DFT results

Ta3SBr7 in Cm, +3% uniaxial strain along [010], other dimensions held
functional: r²SCAN+D3(BJ)
reflectance at 589 nm: 23.68 %
refractive index at 589 nm: 2.881
extinction coefficient at 589 nm: 0.190
refractive index at 193 nm: 2.477
extinction coefficient at 193 nm: 1.124

Ba$_2$CuFeO$_3$S in P4/nmm, under biaxial strain of -2.4% in the (100) plane
functional: PBEsol
reflectance at 589 nm: 24.19 %
refractive index at 589 nm: 2.894
extinction coefficient at 589 nm: 0.325
refractive index at 193 nm: 2.081
extinction coefficient at 193 nm: 1.054